First-principles data

melt-quenched amorphous InGaZnO4 (quench rate 270 K/ps), O atom (neighbours Ga at 1.82 Å (which has 4 O), In at 2.03 Å (4 O), Zn at 2.18 Å (3 O); 1.95 Å from the defect) at an O vacancy holding one H (charge 0; as H on metal; the missing O was bonded to 1 In, 1 Ga and 1 Zn; nearest metals Zn at 1.4 Å, Ga at 2.0 Å, In at 3.0 Å, In at 3.2 Å and Ga at 3.3 Å)
functional: HSE06 on r2SCAN geometries
remark: not checked against measurements; a learned potential made the glass; it may ionize in a larger cell; this form is never the stable one in HSE06
¹⁷O a_iso: -49.8 MHz
smallest-magnitude ¹⁷O A-tensor principal component: -31.2 MHz
intermediate-magnitude ¹⁷O A-tensor principal component: -31.6 MHz
principal ¹⁷O hyperfine coupling constant of largest magnitude: -86.6 MHz

amorphous In-Ga-Zn oxide (In:Ga:Zn = 1:3:2), O atom (neighbours Ga at 1.83 Å (which has 4 O), Zn at 1.96 Å (5 O), In at 2.04 Å (4 O); 2.84 Å from the defect) at an O vacancy (charge +1; the missing O was bonded to 2 In, 1 Ga and 1 Zn; nearest metals In at 2.0 Å, In at 2.0 Å, Ga at 2.2 Å, Zn at 2.5 Å and Zn at 3.6 Å)
functional: r²SCAN
remark: not checked against measurements; a learned potential made the glass; this form is never the stable one in HSE06
¹⁷O a_iso: -56.6 MHz
smallest-magnitude ¹⁷O A-tensor principal component: -45.6 MHz
intermediate-magnitude ¹⁷O A-tensor principal component: -45.7 MHz
principal ¹⁷O hyperfine coupling constant of largest magnitude: -78.7 MHz

amorphous In-Zn oxide (In:Zn = 1:2), O atom (neighbours Zn at 1.95 Å (which has 4 O), In at 2.04 Å (5 O), In at 2.05 Å (4 O); 5.42 Å from the defect) at an O vacancy holding one H (charge 0; as H on metal; the missing O was bonded to 1 In and 2 Zn; nearest metals Zn at 1.8 Å, Zn at 2.0 Å, In at 2.1 Å, In at 3.2 Å and Zn at 3.3 Å)
functional: LAK on r2SCAN geometries
remark: not checked against measurements; a learned potential made the glass; it may ionize in a larger cell; this form is never the stable one in HSE06
¹⁷O a_iso: -70.3 MHz
smallest-magnitude ¹⁷O A-tensor principal component: -60.1 MHz
intermediate-magnitude ¹⁷O A-tensor principal component: -60.3 MHz
principal ¹⁷O hyperfine coupling constant of largest magnitude: -90.6 MHz

amorphous Ga-Zn oxide (Ga:Zn = 1:2), O atom (neighbours Ga at 1.84 Å (which has 4 O), Zn at 1.93 Å (3 O), Zn at 2.14 Å (4 O); 2.18 Å from the defect) at an O vacancy holding one H (charge 0; as H on metal; the missing O was bonded to 1 Ga and 2 Zn; nearest metals Ga at 1.8 Å, Zn at 1.9 Å, Zn at 2.1 Å, Zn at 3.0 Å and Ga at 3.4 Å)
functional: HSE06 on r2SCAN geometries
remark: not checked against measurements; a learned potential made the glass; this form is never the stable one in HSE06
¹⁷O a_iso: -35.2 MHz
smallest-magnitude ¹⁷O A-tensor principal component: -25.2 MHz
intermediate-magnitude ¹⁷O A-tensor principal component: -25.5 MHz
principal ¹⁷O hyperfine coupling constant of largest magnitude: -54.9 MHz

amorphous Ga-Zn-O with Ga:Zn = 5:1, O atom (neighbours Ga at 1.84 Å (which has 3 O), Ga at 1.87 Å (4 O), Zn at 2.20 Å (5 O), Zn at 2.23 Å (5 O); 2.95 Å from the defect) at an O vacancy (charge +1; the missing O was bonded to 3 Ga; nearest metals Ga at 1.7 Å, Ga at 1.9 Å, Ga at 2.1 Å, Ga at 2.8 Å and Zn at 3.1 Å)
functional: r²SCAN
remark: not checked against measurements; a learned potential made the glass; this form is never the stable one in HSE06
¹⁷O a_iso: -36.6 MHz
smallest-magnitude ¹⁷O A-tensor principal component: -24.9 MHz
intermediate-magnitude ¹⁷O A-tensor principal component: -25.1 MHz
principal ¹⁷O hyperfine coupling constant of largest magnitude: -59.8 MHz

amorphous In-Zn-O with In:Zn = 1:3, O atom (neighbours Zn at 1.92 Å (which has 3 O), Zn at 1.99 Å (4 O), Zn at 2.02 Å (4 O), In at 2.20 Å (6 O); 2.75 Å from the defect) at an O vacancy (charge +1; the missing O was bonded to 1 In and 3 Zn; nearest metals Zn at 1.6 Å, In at 2.1 Å, Zn at 2.1 Å, Zn at 2.5 Å and Zn at 3.1 Å)
functional: HSE06 on r2SCAN geometries
remark: not checked against measurements; a learned potential made the glass; it may ionize in a larger cell; this form is never the stable one in HSE06
¹⁷O a_iso: -42.1 MHz
smallest-magnitude ¹⁷O A-tensor principal component: -34.5 MHz
intermediate-magnitude ¹⁷O A-tensor principal component: -34.9 MHz
principal ¹⁷O hyperfine coupling constant of largest magnitude: -56.8 MHz